First-principles data

formula  symmetry  method  density [g/cm³]  energy above the convex hull of competing phases [meV per atom]  density of states at the Fermi energy [per eV per atom]
rhombohedral Sc8Ti9RhB36  R-3m, No. 166  DFT (PBEsol)  4.40  21  0.17